Calculated properties

O6PbSrZr2 (P4/mmm) (with the lattice vectors of BaSrZr2O6) was studied in SCAN (remark: doubtful), where its directional harmonic mean hole mass ⟨1/mh*⟩⁻¹ equals 1.533 m_e.